Calculated properties

K2OsO2(OH)4 (I4/mmm) by r2SCAN shifted to the HSE06 gap => ordinary refractive index at 589 nm 2.13, n_c(589 nm) 2.46
(C12H14N2)Br2 (P-1) by r2SCAN+rVV10 shifted to the HSE06 gap => refractive index for 589 nm light polarised at an angle of 55° to the a-axis 1.65, n(589 nm) at 33° from the b axis 1.93, refractive index (589 nm, 31° from c) 1.95
tetragonal Bi2O3 (P4_2/nmc) by r2SCAN shifted to the HSE06 gap => ordinary refractive index at 589 nm 2.50, n_c(589 nm) 2.51 [experimental value: Bi2O3 (P21/c): refractive index = 2.45 (at 589 nm); Bi2O3 (monoclinic, P21/c): refractive index = 2.45 (at 589 nm, only one index listed)]
CsAgPaTe3 (P21/m) by r2SCAN+rVV10 shifted to the HSE06 gap => refractive index for 589 nm light polarised at an angle of 28° to the a-axis 2.57, n(589 nm) at 4° from the b axis 2.81, refractive index (589 nm, 49° from c) 2.92
KCoScCl6 (C2) by r2SCAN+U+rVV10 shifted to the HSE06 gap => n_c(589 nm) 1.75, refractive index for 589 nm light polarised at an angle of 5° to the a-axis 1.78, principal refractive index at 589 nm approximately along b* 1.78
triclinic C14H30N8O4Pt (P-1) by r2SCAN+rVV10 shifted to the HSE06 gap => refractive index for 589 nm light polarised at an angle of 37° to the a-axis 1.60, refractive index (589 nm, 36° from c) 1.81, n(589 nm) at 45° from the b axis 2.11
triclinic C14H20BClFeOSn (P-1) by r2SCAN+rVV10 shifted to the HSE06 gap => refractive index (589 nm, 47° from c) 1.72, n(589 nm) at 46° from the b axis 1.74, refractive index for 589 nm light polarised at an angle of 10° to the a-axis 1.82
tetragonal Ca4AsS2Cl (I4/mmm) by r2SCAN shifted to the HSE06 gap => ordinary refractive index at 589 nm 2.45, n_c(589 nm) 2.55
monoclinic Sr2CoScO5 (P2_1) by r2SCAN+U shifted to the HSE06 gap => n (E ∥ b, λ = 589 nm) 2.05, refractive index (589 nm, 6° from c) 2.07, refractive index at 589 nm nearly normal to the bc plane 2.09
monoclinic Cs2MgNp2S6 (C2/m) by r2SCAN+rVV10 shifted to the HSE06 gap => index of refraction at 589 nm for light polarized perpendicular to the ab-plane 2.10, refractive index for 589 nm light polarised at an angle of 30° to the a-axis 2.30, n(589 nm) at 30° from the b axis 2.35
monoclinic ordered Cs0.5Rb0.5Cl3 (P2/m) by r2SCAN+rVV10 shifted to the HSE06 gap => refractive index (589 nm, 35° from c) 1.61, n(589 nm) at 21° from the b axis 1.62, refractive index for 589 nm light polarised at an angle of 43° to the a-axis 2.71
hexagonal Th2Ta6O19 (P6_3/mcm) by r2SCAN shifted to the HSE06 gap => ordinary refractive index at 589 nm 2.17, n_c(589 nm) 2.21
monoclinic K3GaTe3 (P2_1/c) by r2SCAN+rVV10 shifted to the HSE06 gap => n (E ∥ b, λ = 589 nm) 2.38, refractive index for 589 nm light polarised at an angle of 56° to the a-axis 2.39, refractive index (589 nm, 19° from c) 2.45
monoclinic BiAuO2 (C2/m) by r2SCAN shifted to the HSE06 gap + SOC => refractive index for 589 nm light polarised at an angle of 8° to the a-axis 2.62, refractive index at 589 nm for light polarized nearly perpendicular to the ab plane 2.79, n (E ∥ b, λ = 589 nm) 2.86
orthorhombic Sr2Sn (Pnma) by r2SCAN shifted to the HSE06 gap => refractive index along the a axis at 589 nm 4.10, n (E ∥ b, λ = 589 nm) 3.60, n_c(589 nm) 4.43
orthorhombic AlCrS3 (Cmc2_1) by r2SCAN+rVV10 shifted to the HSE06 gap => refractive index along the a axis at 589 nm 2.81, n (E ∥ b, λ = 589 nm) 2.72, n_c(589 nm) 2.89
monoclinic SrLaCoMnO6 (Cm) by r2SCAN+U shifted to the HSE06 gap => n (E ∥ b, λ = 589 nm) 2.59, refractive index (589 nm, 3° from c) 2.61, refractive index at 589 nm nearly normal to the bc plane 2.98
orthorhombic CsMnScSe3 (Cmcm) by r2SCAN+rVV10 shifted to the HSE06 gap => refractive index along the a axis at 589 nm 2.72, n (E ∥ b, λ = 589 nm) 2.39, n_c(589 nm) 2.79
orthorhombic RbGd2Ag3Te5 (Cmcm) by r2SCAN+rVV10 shifted to the HSE06 gap => refractive index along the a axis at 589 nm 3.45, n (E ∥ b, λ = 589 nm) 3.43, n_c(589 nm) 3.81
NaCaCeF6 (P3) by r2SCAN+U shifted to the HSE06 gap => ordinary refractive index at 589 nm 1.49, n_c(589 nm) 1.50
rhombohedral Fr2RbV3F12 (R-3) by r2SCAN+U shifted to the HSE06 gap => ordinary refractive index at 589 nm 1.55, n_c(589 nm) 1.58
orthorhombic Bi3InS6 (Cmc2_1) by r2SCAN shifted to the HSE06 gap + SOC => refractive index along the a axis at 589 nm 4.64, n (E ∥ b, λ = 589 nm) 4.63, n_c(589 nm) 4.50
triclinic C18H12N2O6 (P-1) by r2SCAN+rVV10 shifted to the HSE06 gap => refractive index for 589 nm light polarised at an angle of 34° to the a-axis 1.63, n(589 nm) at 36° from the b axis 1.95, refractive index (589 nm, 43° from c) 2.32
triclinic KCu2MoCl8 (P-1) by r2SCAN+U+rVV10 shifted to the HSE06 gap => refractive index (589 nm, 34° from c) 1.66, refractive index for 589 nm light polarised at an angle of 23° to the a-axis 1.78, n(589 nm) at 27° from the b axis 2.00
Na2AgCaF6 (P1) by r2SCAN shifted to the HSE06 gap => n(589 nm) at 63° from the b axis 1.42, refractive index (589 nm, 5° from c) 1.53, refractive index for 589 nm light polarised at an angle of 24° to the a-axis 1.54
tetragonal Bi2InO4Cl (P4/mmm) by r2SCAN shifted to the HSE06 gap => ordinary refractive index at 589 nm 2.34, n_c(589 nm) 2.26
La7FeBr12 (R-3) by r2SCAN+rVV10 shifted to the HSE06 gap => ordinary refractive index at 589 nm 2.98, n_c(589 nm) 2.65
orthorhombic Ba2SmInSe5 (Cmc2_1) by r2SCAN+rVV10 shifted to the HSE06 gap => refractive index along the a axis at 589 nm 2.81, n (E ∥ b, λ = 589 nm) 2.67, n_c(589 nm) 2.78
orthorhombic RbPbBr3 (Cmcm) by r2SCAN+rVV10 shifted to the HSE06 gap => refractive index along the a axis at 589 nm 2.09, n (E ∥ b, λ = 589 nm) 2.05, n_c(589 nm) 2.14
monazite-type BiPO4 (P2_1/c) by r2SCAN shifted to the HSE06 gap => index of refraction at 589 nm for light polarized perpendicular to the ab-plane 2.02, n (E ∥ b, λ = 589 nm) 2.02, refractive index along the a axis at 589 nm 2.07
TlBaTeBr (R-3m) by r2SCAN+rVV10 shifted to the HSE06 gap => ordinary refractive index at 589 nm 2.72, n_c(589 nm) 2.69
orthorhombic ZnScAlS4 (Imma) by r2SCAN shifted to the HSE06 gap => refractive index along the a axis at 589 nm 2.65, n (E ∥ b, λ = 589 nm) 2.63, n_c(589 nm) 2.59